BaMnCuAs2 (I-4m2, #119) by r²SCAN → small-sphere absorption in water over the 400–700 nm range 12 μm²/μm³, small-sphere absorption in water over the 700–1350 nm range 11 μm²/μm³
BiGaCl4 (C2/c, #15) by r2SCAN+rVV10 → average Bader charge of Bi 1.74 e, average Bader charge of Ga 0.76 e, average Bader charge of Cl -0.62 e
PtZnGa (P4_2/mmc, #131) by r²SCAN → average interband contribution to Im(ε) in the 800–2500 nm range 40
Cs2RbBiF6 (Fm-3m, #225) by r²SCAN → zz component of the Cs electric-field-gradient tensor in its principal axis system 0.00 ×10²¹ V/m², zz component of the Rb electric-field-gradient tensor in its principal axis system 0.00 ×10²¹ V/m², zz component of the Bi electric-field-gradient tensor in its principal axis system 0.00 ×10²¹ V/m², zz component of the F electric-field-gradient tensor in its principal axis system 3.02 ×10²¹ V/m², asymmetry parameter η of the F EFG tensor 0.00
NbMnRuAl (F-43m, #216) by r²SCAN → unscreened plasma frequency 3.03 eV, rms electron group velocity at E_F 3.34 ×10⁵ m/s, product of resistivity and mean free path 18.6 ×10⁻¹⁶ Ω m²
LaHfPd2 (P4/mmm, #123) by r²SCAN → real permittivity ε′ at 633 nm -3.2, imaginary permittivity ε″ at 633 nm 13
Th2Fe17 (R-3m, #166) by r²SCAN → unscreened plasma frequency 3.02 eV, rms electron group velocity at E_F 2.86 ×10⁵ m/s, product of resistivity and mean free path 20.0 ×10⁻¹⁶ Ω m², smallest principal plasma frequency 2.92 eV, maximum plasma frequency 3.07 eV, resistivity × MFP along the best axis 18.7 ×10⁻¹⁶ Ω m²
C5H8N2O3 (P2_1, #4) by r2SCAN+rVV10 → elastic shear modulus 7.5 GPa, elastic modulus (E) 20.1 GPa, Poisson coefficient 0.33, theoretical density 1.64 g/cm³, bulk modulus 18.2 GPa, universal anisotropic index 3.0
RbCrUO6(NO3) (P2_1/c, #14) by r²SCAN → occupation n_4p per Rb atom 6.0, occupied Rb 4p band center relative to the valence band maximum -7.96 eV, occupation n_3d per Cr atom 3.9, occupied Cr 3d band center relative to the valence band maximum -3.72 eV, occupation n_6d per U atom 1.6, occupied U 6d band center relative to the valence band maximum -3.07 eV
C13H14AgBF4N2S2 (P-1, #2) by r2SCAN+rVV10 → average Bader charge of F -0.87 e
Sr2GaAlTe5 (Cmc2_1, #36) by r2SCAN+rVV10 → modulus of the aluminum nuclear quadrupole coupling e²Qq/h 1.95 MHz, position of the highest-frequency peak in the aluminum NQR spectrum 0.539 MHz
hollandite KRu4O8 by r²SCAN → lightness (L*) 55, CIE a* 11, b* 8, C* (CIELAB color) 13